Formula & Symmetry & Method & Lowest optical phonon at the zone centre (negative if imaginary) [cm⁻¹] \\
\hline
ordered In$_{0.5}$Ga$_{0.5}$Sb & P3m1, no. 156 & PET-OMat-S (machine-learned potential) & 31.57 \\
Fe2CoNi & P4/mmm & PET-OMat-S (machine-learned potential) & 181.9 \\
ordered Ta$_{0.5}$Nb$_{0.5}$As$_{0.5}$P$_{0.5}$ & Imm2, no. 44 & DFT-PBEsol & 157.8 \\
MnFe3 & Cmmm & MEAM (force field) & 88.50 \\
ordered AlP$_{0.2}$As$_{0.8}$ & Imm2, no. 44 & PET-OMat-S (machine-learned potential) & 76.61 \\
IrPd$_2$NiGe$_2$ & P4/nmm, no. 129 & PET-OMat-S (machine-learned potential) & 25.30 \\
ordered ZnS$_{0.8}$Se$_{0.2}$ & R3m, no. 160 & PET-OMat-S (machine-learned potential) & 43.80 \\
ordered Hg$_{0.8}$Zn$_{0.2}$Se$_{0.2}$Te$_{0.8}$ & R3m, no. 160 & Stillinger-Weber (force field) & 22.33 \\
MnFe2Ni & Pmmm & PET-OMat-S (machine-learned potential) & 129.5 \\
HgZn4Se3Te2 & R3m & PET-OMAD-S (machine-learned potential) & 19.85 \\
MgSiO3 & R3c & SevenNet-l3i5+D3(BJ) (machine-learned potential) & 258.6 \\
Hg4ZnTe5 & Imm2 & DFT (LDA) & 20.72 \\